First-principles data

Q: What does PBE0-D3(BJ)/SMD//B3LYP-D4 with 12 explicit outer waters give for the reduction of neutral [TiF₂(OH)₂(H₂O)₂] to its monoanion [TiF₂(OH)₂(H₂O)₂]⁻ in water (remark: the method's mean absolute error on like measurements is 0.19 V)?
A: The standard reduction potential vs SHE is -0.54 V.

Task: estimate the ωB97M-V/C-PCM//B3LYP-D4 with no outer waters and a literature proton hydration energy result for the aqueous half-reaction [WOF5(OH)]²⁻ + e⁻ ⇌ [WOF5(OH)]³⁻ (remark: the same calculation in ωB97M-V/SMD missed its lab check).
Answer: standard reduction potential vs SHE -2.10 V